DFT results

adsorbate-free β-Ga$_2$O$_3$(010), surface Ga atom (bonded to 3 O, and to Cl of the adsorbate; 0.2 Å below the adsorbate-free surface's top heavy atom; one of 2 alike) beside reacted AlCl3 (split into AlCl2 (on Ga and O) and Cl (on Ga)), surface coverage 0.73 nm⁻² | PBEsol ΔSCF on r2SCAN+rVV10 geometries (remark: its lab check passed, but had no case like this; the surface is metastable, as it has a lower form; its calibration, in a metal, may not carry over; other products may be lower) | Ga 2p3/2 core-level binding energy (CLBE, from the surface's pre-adsorption vacuum level, aligned to one measured peak): 1123.06 eV
gas-phase proton-transfer reaction SiH$_3$N(CH$_3$)$_2$ + PH$_3$ → CH$_3$N(CH$_3$)SiH$_2$PH$_2$ + H$_2$ | ωB97M-V//ωB97X-D3(BJ) | κ$_{Eck}$ at 100 °C for the highest-lying TS: 2.9 | κ$_{Eck}$ at 200 °C for the highest-lying TS: 1.8 | κ$_{Eck}$ at 300 °C for the highest-lying TS: 1.5 | κ$_{Eck}$ at 400 °C for the highest-lying TS: 1.3
initially bare rutile TiO2(110), after replacing 7.8 O per nm² by S, reaction O(surface) + 1/2 S2(g) → S(surface) + 1/2 O2(g), lateral cell area of 1.15 nm² | rev-vdW-DF2//r2SCAN+rVV10 (remark: not checked against measurements; sensitive to the slab's thickness) | avg. reaction energy, zero to current coverage: 2.27 eV
O vacancy with added N near the interface of orthorhombic Hf$_{0.5}$Zr$_{0.5}$O$_2$(100) on amorphous Al$_2$O$_3$, depth in a-Al$_2$O$_3$ = 0.7 Å, relative to interface 1 | HISS (remark: one site in one model; the passivant doesn't stay bonded at the defect; the defect moves or rebonds away from this site; includes a wider rearrangement of the stack; the same calculation in HSE06 missed its lab check) | ε(+4/+2) above the valence band of orthorhombic-phase Hf$_{0.5}$Zr$_{0.5}$O$_2$: 2.07 eV
GaP (F-43m), In on Ga's site at the P core of the perfect 60° dislocation, Burgers vector 1/2⟨110⟩, line along ⟨110⟩, glide plane (111), core structure: glide set, with a 5/7 ring and a single period, one defect per 15.4 Å of line | DFT-r2SCAN | nearest-neighbor distance of In at the dislocation core, charge state 0: 2.53 angstrom | Löwdin charge on In at the dislocation core in charge state 0: 0.34 e | separation between the most favourable binding site and the centre of the dislocation core in charge state 0: 3.8 angstrom | excess Voronoi cell volume in the defect-free core at its preferred segregation site (charge state 0): 10.9 %
acetone adsorbed on bare monoclinic ZrO2(-111), 0.75 intact molecules per nm² | r2SCAN+rVV10 (remark: a bond of the surface opens) | net charge of the adsorbed species by Bader partitioning: -0.10 e | vacuum-level change caused by the adsorbate: -0.19 eV
PF3 adsorbed on Ni-terminated δ-Ni2Si(100) (axes b < a < c) precovered with 1.9 PF3 per nm², simulation cell of 1.05 nm² in the surface plane | RPBE//rev-vdW-DF2 (remark: the same calculation in rev-vdW-DF2 missed its lab check on clean surfaces) | E$_{ads}$ (negative if bound): -0.99 eV | change in E$_{ads}$ with respect to the pristine surface (positive = less strongly bound): 0.18 eV
a 6-atom Re cluster on bare RuAl(110), lowest heaped or upright form | DFT-PBEsol | d$_{min}$(Re-Re) in the cluster: 2.41 angstrom | d$_{min}$ to surface Ru: 2.30 angstrom | Bader net charge on the supported cluster (positive = electron-deficient): -1.21 e | Hirshfeld net spin population N↑ − N↓ of the cluster: 0.0 μ_B | adhesion energy of the cluster to the support, without cluster relaxation energy (positive = attractive): 20.33 eV
O vacancy near the interface of orthorhombic Hf$_{0.5}$Zr$_{0.5}$O$_2$(100) on amorphous SiO$_2$, depth in a-SiO$_2$ = 0.6 Å, relative to interface 1 | HISS (remark: one site in one model; shallow levels aren't counted; includes a wider rearrangement of the stack) | favoured charge state with the Fermi level at the valence band edge of orthorhombic Hf$_{0.5}$Zr$_{0.5}$O$_2$: 2 e
silicon (Si), H$_\text{i}$–Pd$_\text{Si}$ pair, most favourable atomic arrangement for each defect charge | DFT-HSE06 | minimum principal component of the elastic dipole tensor for q = 0 (positive = expansive): -7.6 eV | intermediate principal elastic dipole component, charge 0 (sign convention: positive = expansive): 1.0 eV | maximum eigenvalue of the elastic dipole tensor P$_{ij}$ for q = 0 (positive = expansive): 8.6 eV
the reaction Co(acac)2(g) + 6 HCOOH(g) → Co(s) + 16 CO(g) + 13 H2(g), acac: acetylacetonate | r2SCAN+rVV10//rev-vdW-DF2 (remark: this method missed its lab check, putting depositions too far uphill) | reaction energy without zero-point or thermal corrections: 23.24 eV | Gibbs free energy change at 200 °C for gaseous reactants and products each at 1 bar: 5.04 eV | Gibbs free energy change at 300 °C for gaseous reactants and products each at 1 bar: 1.98 eV | Gibbs free energy change at 400 °C for gaseous reactants and products each at 1 bar: -1.09 eV
amorphous In-Ga mixed oxide with a molar In-to-Ga ratio of 1:2, Ga atom (with a share of the trapped electrons; neighbours O at 1.84, 1.90 and 1.93 Å; nearest metal Ga at 2.62 Å; 1.62 Å from the defect) at an O vacancy with one H 2.3 Å away (charge -1; as H on metal; the missing O was bonded to 1 In and 3 Ga; the metals nearest to the vacant site are Ga at 1.6 Å, Ga at 1.7 Å, Ga at 2.3 Å, In at 2.7 Å and Ga at 3.3 Å) | DFT-r2SCAN (remark: such values missed their lab check; a learned potential made the glass; metals trap two of the electrons, and in HSE06 such forms are almost never as stable as charge +1) | C_Q(⁷¹Ga): -12.6 MHz | EFG asymmetry parameter η: 0.81
amorphous In-Zn mixed oxide with a molar In-to-Zn ratio of 1:2, Zn atom (bonded to 4 O at 1.97 to 2.00 Å), defect-free, melt-quenched sample 3 | LAK on r2SCAN geometries (remark: such values missed their lab check; a learned potential made the glass) | ⁶⁷Zn quadrupole coupling constant (C_Q): -15.9 MHz
fluorinated (001)-oriented m-HfO$_2$ slab with 7.6 bridge-bonded F atoms per nm², C atom (bonded to 3 C and Ru; one of 2 alike) of intact adsorbed Ru(EtCp)2, surface coverage 0.95 nm⁻² | r2SCAN ΔSCF on r2SCAN+rVV10 geometries (remark: not checked against measurements; one of several forms of this termination; the surface is metastable, as it has a lower form) | core-level C 1s binding-energy shift (relative to C bonded to 3 C and Ru in gaseous Ru(EtCp)2): 0.05 eV | initial-state part of the C 1s shift (relative to C bonded to 3 C and Ru in gaseous Ru(EtCp)2): 0.84 eV | final-state (screening) part of the C 1s shift (relative to C bonded to 3 C and Ru in gaseous Ru(EtCp)2): -0.79 eV
Pb2ZrTiO6 (R3m), Fe on Pb's site, on the 3a site with 9 O neighbours at a mean 2.77 Å | r2SCAN with HSE06 band edges (remark: a lower state may be missing; such peaks were too low in GaN; this method missed its lab check on levels) | emission peak energy for radiative hole capture in charge state 0: 0.80 eV
a single W adatom at a close-packed step of Rh(100) | r2SCAN+rVV10 (remark: this method missed its lab check on barriers; the adatom is metastable, as it's lower once it enters or rearranges the surface; the program warned about an electronic state; the slab's magnetism may be an artefact) | activation energy for adatom hopping on the upper terrace: 1.697 eV | E$_a$ for hopping along the step foot: 1.060 eV | step-descent barrier by hopping, from the upper step edge: 2.154 eV | E$_{ES}$ (hopping), descent saddle relative to terrace saddle: 0.851 eV | exchange barrier for interlayer transport down the step, measured from the upper-edge site: 0.376 eV | Ehrlich–Schwoebel barrier for exchange (step-descent saddle energy minus terrace saddle energy): -0.927 eV